Simulation summary

InAlS3 [P63/mmc] (+1% biaxial strain in the (10-10) plane) was studied in DFT-PBEsol (remark: doubtful), where its hole effective mass mh* harmonically averaged over directions equals 0.857 m₀. Within DFT-PBEsol, NiCo3 [R-3m] is found to have a mean density of states in a window of roughly ±0.2 eV centred on EF of 1.102 states/eV per atom, a ⟨vF⟩ of 3.022 10⁵ m/s, a spin polarization near the Fermi level of -72.40 % and a largest atomic spin magnetic moment of 1.624 μB. MnK2I6 [Fm-3m] was studied in DFT-PBEsol, where its magnetization M equals 0.35 μB/atom. HfZrMo2Si2 [Pmn21] was studied in DFT-r2SCAN, where its heat of formation equals -0.75 eV atom⁻¹. Mo4Co2Ta3 [P-3m1] (keeping the Ta3W2Mo4 lattice) was studied in DFT-PBEsol, where its mean density of states in a window of roughly ±0.2 eV centred on EF equals 1.011 states/eV per atom, its spin polarization near the Fermi level equals 18.38 % and its largest atomic spin magnetic moment equals 1.441 μB. Within r2SCAN+D4+SOC, CdSrRb2Sb2 [P-4m2] is found to have a heat of formation of -0.73 eV atom⁻¹. Within SCC-DFTB+LJ (tight binding), C23H25NO4 [P-1] is found to have a computed min. direct gap of 2.218 eV. VCuLiF6 [P312] was studied in DFT-PBEsol, where its mean density of states in a window of roughly ±0.2 eV centred on EF equals 0.684 states/eV per atom, its spin polarization near the Fermi level equals 100 % and its largest atomic spin magnetic moment equals 1.360 μB. Within DFT-PBEsol, Sn2Fe3 [R-3m] (uniaxially strained by +1% along [0001]) is found to have a mean transverse normal strain of -0.167 %. Sc2Sr3O6 [I4/mmm] was studied in SG4, where its volume equals 14.9 Å^3/atom. Within BLYP, Al5CuRh4 [P4/mmm] (biaxial ε∥ = +1.2%, (001) plane) is found to have a strain energy of 3.131 meV per atom and an average in-plane stress (tensile positive) of 3.010 GPa. C6H6N4O2 [P-1] (-1.5% biaxial strain in the (001) plane) was studied in HSE06+D3, where its computed electronic band gap equals 3.90 eV. Within PET-MAD-S 1.6 (machine-learned potential), TaIrGe [P-43m] is found to have a Hill shear modulus of 50.05 GPa, an E_VRH of 134.3 GPa, a highest phonon frequency at q = 0 for the cell used in the calculation of 224.6 1/cm, an energy difference ΔE with respect to the F-43m ordered configuration of 303.1 meV per atom, a νH of 0.342 and an aggregate compressional wave velocity VP of 3.997 km/s. GeP2 [Pa-3] was studied in DFT-PBEsol, where its volume equals 17.4 Å^3/atom. Within DFT-r2SCAN, Lu2Si2Se7 [C2/m] is found to have a Debye temperature from elastic constants of 237.6 K. Li2Si3O7 [Pbcm] (uniaxially strained by -1.6% along [100]) was studied in DD-r2SCANH, where its computed min. direct gap equals 9.914 eV.